First-principles data

α-cristobalite SiO₂(101) terminated by 4.9 non-geminal single silanol groups per nm², reaction O-Sb(OEt)2* + Sb(SiMe3)3 → O-Sb(OEt)(Sb(SiMe3)2)* + SiMe3(OEt) (ligand swap with a co-reactant; following O-H* + Sb(OEt)3 → O-Sb(OEt)2* + EtOH; the grafted Sb is bonded to one O of the surface), 1.63 nm² cell; r2SCAN+rVV10 (remark: not checked against measurements); forward reaction barrier from the adsorbed state 1.25 eV; apparent barrier referenced to separated reactants 0.36 eV; reverse barrier from the adsorbed products 0.95 eV
the reaction CCHCHCHCHC* + O* → CCHCHCHCC* + OH* on Ir(100); rev-vdW-DF2 (remark: not checked against measurements); reaction energy for separately adsorbed reactants and products -0.36 eV
amorphous HfO2 on amorphous InGaZn4O7, O atom (bonded to 3 Hf at 2.03 to 2.19 Å; 3.1 Å from the defect's centre; 3.4 Å into the amorphous HfO2 from the interface) at an O vacancy with added H (charge +3; 5.1 Å into the amorphous HfO2 from the interface) in a stack; HSE06 ΔSCF (remark: atoms' shifts narrowly missed their lab check; one small model of the interface; includes a wider rearrangement of the stack; atoms move off their sites; the passivant doesn't stay bonded at the defect; the defect has rebonded away from its first site); ΔBE(O 1s) vs. the interior mean of defect-free amorphous HfO₂ 0.66 eV
(NH₂ + H)/AlN(10-10) at full coverage (one NH₂ atop each surface Al, one H atop each surface N), gain peak (mostly the antisymmetric C-H stretch of CH3 bonded to N; the highest in wavenumber of 3 such) in the infrared difference spectrum (after less before, reacting groups only, field normal to the surface, 20 cm-1 line width) of the step N-H* + Hf(NMe2)4 → N-Hf(NMe2)3* + HNMe2, 0.9 nm² cell; r2SCAN+rVV10 (remark: noisy force constants; the product may have lower forms); harmonic frequency ω 3055 1/cm
near-interface N_O in an a-Al₂O₃/a-InGaZnO₄ stack, 0.4 Å into the amorphous Al2O3 from interface 2, at a site bonded to 2 Al + 2 In, Fermi level at the VBM of amorphous InGaZnO4, against N2 molecules and O2 molecules; HSE (remark: one site in one model; includes a wider rearrangement of the stack; not checked against measurements); E^f (q = +2) 1.00 eV; E^f (q = +1) 3.14 eV
beta-Si₃N₄, vacancy-H pair (V_Si–Hᵢ), net spin 0 μB at charge +1 and 1 μB at charge 0, in a metastable form at charge 0; HSE (remark: the same atoms are lower as another defect); mass-weighted lattice relaxation ΔQ between the +1 and 0 charge states 1.63 amu^½ Å; ΔR_max between charge states +1 and 0 0.31 Å
ferroelectric orthorhombic HfO₂, F-Si pair (F_O–Si_Hf), charge +1, at a 3-fold site of O, C1 symmetry, local vibrational mode: the highest of 3; r²SCAN (remark: its lab check passed, but had no case like this); harmonic frequency ω 978 1/cm; harmonic wavenumber for ²⁸Si → ³⁰Si isotopic substitution at the Si atom of the defect 964 1/cm; ω_harm (¹⁶O→¹⁸O, one O at 1.62 Å from defect Si) 961 1/cm
Ga-substituted Si₃Ge (P-4m2, 1.56% of Ge atoms replaced, dopant density 1.9×10²⁰ cm⁻³), ordered alloy, periodic array of neutral dopants, at the undoped r2SCAN lattice, no spin-orbit coupling; r²SCAN (remark: not checked against measurements); v_doped/v_undoped (band velocity at the Fermi surface, supercell folding corrected) 0.99; band-unfolding weight on the Fermi surface 84 %; fraction of the band's weight on gallium at the Fermi surface 2.6 %; replaced-atom character of the undoped band at the Fermi surface 0.6 %